Calculated properties

Compound & Symmetry & Method & Remark & Calculated VBM–CBM gap [eV] & lab value \\
\hline
Ni4PtGa & Imma & r²SCAN & - & 0.00 & - \\
BaSm$_{2}$O$_{4}$ & Pnma & HSE06 & 4f levels left out & 4.62 & - \\
Cs$_{4}$PbF$_{6}$ & R$\bar{3}$c & r²SCAN & - & 5.08 & - \\
BaTeO$_{4}$ & I4$_{1}$/a & HSE06 & - & 4.63 & - \\
ZrTi$_{2}$Ni$_{9}$ & R$\bar{3}$m & r²SCAN & - & 0.00 & - \\
Ni2CoO2(BO3) & Pbam & HSE06 & - & 3.14 & - \\
Cs$_{2}$ZrBr$_{2}$F$_{4}$ & I4/mmm & r2SCAN+rVV10 & - & 4.85 & - \\
TlNp$_{2}$Br$_{6}$ & C2/m & HSE06 & - & 1.05 & - \\
Mg2PaOsO8 & Cmmm & HSE06 & - & 1.41 & - \\
Ta5V5Ge6 & Amm2 & r²SCAN & - & 0.00 & - \\
Y$_{4}$SiTe$_{2}$Se & P2/m & HSE06 & - & 0.00 & - \\
RaSrPo$_{2}$ & R$\bar{3}$m & HSE06 & - & 2.20 & - \\
Ca$_{3}$Ga$_{2}$As$_{4}$ & Pnnm & HSE06 & - & 0.84 & - \\
BiO2 & Pmc21 & HSE06 & - & 1.77 & BiO2 (monoclinic, C2/c): optical gap = 2.0 eV (powder, UV-Vis diffuse reflectance) \\
Hf$_{2}$CoRhAs$_{2}$ & Pm & HSE06 & - & 1.34 & - \\
TlMnNpSe3 & P21/m & HSE06 & - & 1.51 & - \\
C$_{16}$H$_{9}$N$_{3}$O$_{2}$ & Cc & HSE06 & - & 2.99 & - \\
thallium manganese iron bromide TlMnFe2Br8 & #8 & HSE06 & - & 1.64 & - \\
MgAg$_{2}$ZnAl & P3m1 & r²SCAN & - & 0.00 & - \\
MnGeI$_{4}$ & C2/m & HSE06 & - & 2.94 & - \\
Mn3Co2RuAs3 & Amm2 & r²SCAN & - & 0.00 & - \\
Ba3Zr2Se7 & I4/mmm & HSE06 & - & 0.74 & - \\
Ag$_{2}$HgGeTe$_{2}$S$_{2}$ & Fmm2 & GW (G0W0 from HSE06) & - & 0.68 & - \\
Nb3W(PO4)6 & R3 & HSE06 & - & 0.73 & - \\
Rb$_{2}$V$_{3}$Cl$_{8}$ & C2/m & HSE06 & - & 4.12 & - \\
TiFeP & P2$_{1}$/m & r²SCAN & - & 0.00 & - \\
NaLi2CeCl6 & R3 & HSE06 & - & 4.85 & - \\
AcRuTlH6 & P3m1 & HSE06 & - & 2.56 & - \\
Rb2Sc2NpS6 & C2/m & r2SCAN+rVV10 & - & 1.44 & - \\
Nd$_{2}$Co(SO$_{4}$)$_{2}$(TeO$_{3}$)$_{2}$ & P$\bar{1}$ & HSE06 & 4f levels left out & 4.65 & - \\
Ba5As2O2 & Fmmm & r2SCAN+rVV10 & - & 0.90 & - \\
Pd$_{7}$Te$_{4}$ & P2$_{1}$2$_{1}$2 & HSE06 & - & 0.00 & - \\